Simulation summary

1. Cs3RhO4 (space group I4/mmm): vdW-DF2 density of states within about 0.2 eV of the Fermi level 0.444 states/eV per atom, spin polarisation near the Fermi level 99.59 %, largest spin moment on one atom 0.915 μB
2. ScTi3N4 (space group P6_3/mmc), keeping the YTi3N4 lattice: PBEsol elastic constant C33 440.7 GPa, elastic constant C44 140.6 GPa, Poisson's ratio (Hill average) 0.205, longitudinal speed of sound in a polycrystal 9.187 km/s, transverse speed of sound in a polycrystal 5.596 km/s, elastic Debye temperature 846.2 K